crystal; case; theory; remark; result
interstitial N near the Si(001)/Si4O5N2 interface; 1.5 Å into the Si from interface 2, bonded to 3 Si at charge +1, bonded to 2 Si at charge -1; hybrid DFT (HSE06); "one site in one model; includes a wider rearrangement of the stack; its rebonding leaves an atom further out short of a bond; this method missed its lab check; includes rebonding"; "vertical charge transition level above the Si VBM (charge -1 → 0) 0.14 eV; lattice relaxation energy following the vertical -1 → 0 transition 0.75 eV; total mass-weighted displacement, 0/-1 12.1 amu^½ Å"
single Si vacancy in the near-interface region of Al2O3 on (001)-oriented Si; 8.6 Å into the Si from interface 2, the lower (001) face of Si against Al2O3, at a site bonded to 4 Si; hybrid DFT (HSE06); "one site in one model; a broken-symmetry spin state; this method missed its lab check"; "vertical charge transition level above the Si VBM (charge 0 → -1) 0.93 eV; lattice relaxation energy following the vertical 0 → -1 transition 0.24 eV; vertical charge transition level above the Si VBM (charge -1 → 0) 0.46 eV; lattice relaxation energy following the vertical -1 → 0 transition 0.23 eV; total mass-weighted displacement, 0/-1 2.5 amu^½ Å"
interstitial H near the interface of nitrided SiO2 on Si(110); 0.5 Å into the amorphous SiO2 from interface 1, bonded to 1 N at charge +1, bonded to 1 Si at charge -1; hybrid DFT (HSE06); "one site in one model; one charge is only metastable; the H stays a proton, with its electrons on the stack's own atoms; this method missed its lab check; includes rebonding"; "vertical charge transition level above the Si VBM (charge 0 → +1) 0.82 eV; lattice relaxation energy following the vertical 0 → +1 transition 0.79 eV; total mass-weighted displacement, +1/0 3.8 amu^½ Å"